amorphous Ru70Ta30 with one added W atom, optimized from starting points in the largest free-volume pockets, avg. over sites / RPBE on r2SCAN geometries (remark: not checked against measurements; a learned potential made the glass; some hops end in hardly any well) / solution energy at the saddle point of the lowest-barrier hop, relative to bulk W 2.14 eV
an extra Mo atom in amorphous Ru50Zr50, relaxed from the largest voids, mean over sites / RPBE on r2SCAN geometries (remark: not checked against measurements; a learned potential made the glass; some hops end in hardly any well; other atoms move most in some hops; some hops don't start from their lowest state) / solution energy at the saddle point of the lowest-barrier hop, relative to bulk Mo 1.85 eV
amorphous Ru80P20 with one added Rh atom, optimized from starting points in the largest free-volume pockets, avg. over sites / RPBE on r2SCAN geometries (remark: not checked against measurements; a learned potential made the glass; some hops don't start from their lowest state; other atoms move most in some hops; some hops end in hardly any well) / solution energy at the saddle point of the lowest-barrier hop, relative to bulk Rh 1.42 eV
amorphous Ru50Ta50 with one added Pd atom, optimized from starting points in the largest free-volume pockets, avg. over sites / DFT-r2SCAN (remark: not checked against measurements; a learned potential made the glass; other atoms move most in some hops) / solution energy at the saddle point of the lowest-barrier hop, relative to bulk Pd 1.21 eV
amorphous Pd80Si20 with one added Ir atom, optimized from starting points in the largest free-volume pockets, avg. over sites / DFT-r2SCAN (remark: not checked against measurements; a learned potential made the glass; some hops end in hardly any well) / solution energy at the saddle point of the lowest-barrier hop, relative to bulk Ir 2.11 eV
an extra Si atom in amorphous Cu50Ta50, relaxed from the largest voids, mean over sites / DFT-r2SCAN (remark: not checked against measurements; a learned potential made the glass; other atoms move most in some hops) / solution energy at the saddle point of the lowest-barrier hop, relative to bulk Si 0.11 eV
amorphous Ru50Ta50 with one added Zr atom, optimized from starting points in the largest free-volume pockets, avg. over sites / PBEsol on r2SCAN geometries (remark: not checked against measurements; a learned potential made the glass; some hops end in hardly any well) / solution energy at the saddle point of the lowest-barrier hop, relative to bulk Zr 2.10 eV
amorphous Cu50Ta50 with one added Sn atom, optimized from starting points in the largest free-volume pockets, avg. over sites / DFT-r2SCAN (remark: not checked against measurements; a learned potential made the glass; other atoms move most in some hops) / solution energy at the saddle point of the lowest-barrier hop, relative to bulk Sn 1.77 eV
amorphous Ru50Ti50 with one added Ru atom, optimized from starting points in the largest free-volume pockets, avg. over sites / RPBE on r2SCAN geometries (remark: not checked against measurements; a learned potential made the glass; some hops don't start from their lowest state; the glass settled further at some sites; some hops end in hardly any well) / solution energy at the saddle point of the lowest-barrier hop, relative to bulk Ru 0.67 eV
amorphous Ru70Ta30 with one added Mo atom, optimized from starting points in the largest free-volume pockets, avg. over sites / DFT-r2SCAN (remark: not checked against measurements; a learned potential made the glass; a lower path may be missing) / solution energy at the saddle point of the lowest-barrier hop, relative to bulk Mo 2.26 eV
amorphous Cu50Zr50 with one added Cu atom, optimized from starting points in the largest free-volume pockets, avg. over sites / RPBE on r2SCAN geometries (remark: not checked against measurements; a learned potential made the glass; other atoms move most in some hops) / solution energy at the saddle point of the lowest-barrier hop, relative to bulk Cu 0.73 eV
an extra Mo atom in amorphous Pd80Si20, relaxed from the largest voids, mean over sites / DFT-r2SCAN (remark: not checked against measurements; a learned potential made the glass; the electronic state varies in some hops) / solution energy at the saddle point of the lowest-barrier hop, relative to bulk Mo 2.45 eV
amorphous Ni55W45 with one added Al atom, optimized from starting points in the largest free-volume pockets, avg. over sites / DFT-r2SCAN (remark: not checked against measurements; a learned potential made the glass; other atoms move most in some hops) / solution energy at the saddle point of the lowest-barrier hop, relative to bulk Al 1.65 eV
amorphous Ru50Ta50 with one added In atom, optimized from starting points in the largest free-volume pockets, avg. over sites / PBEsol on r2SCAN geometries (remark: not checked against measurements; a learned potential made the glass; some hops don't start from their lowest state) / solution energy at the saddle point of the lowest-barrier hop, relative to bulk In 2.65 eV
amorphous Ru50Ti50 with one added Mo atom, optimized from starting points in the largest free-volume pockets, avg. over sites / PBEsol on r2SCAN geometries (remark: not checked against measurements; a learned potential made the glass) / solution energy at the saddle point of the lowest-barrier hop, relative to bulk Mo 2.06 eV
amorphous Ni60Nb40 with one added Rh atom, optimized from starting points in the largest free-volume pockets, avg. over sites / PBEsol on r2SCAN geometries (remark: not checked against measurements; a learned potential made the glass; other atoms move most in some hops) / solution energy at the saddle point of the lowest-barrier hop, relative to bulk Rh 1.12 eV
an extra W atom in amorphous Ru50Ta50, relaxed from the largest voids, mean over sites / PBEsol on r2SCAN geometries (remark: not checked against measurements; a learned potential made the glass; some hops end in hardly any well) / solution energy at the saddle point of the lowest-barrier hop, relative to bulk W 2.53 eV